{"formula": "BGa3Ta3", "sg": "Imm2", "xc": "GGA-PBEsol", "remark": "doubtful: the cell and its end members may not have kept one structure", "alloy formation enthalpy from the Immm parent compounds Ta3B4 and Ta3Ga4 [meV/atom]": 173.4}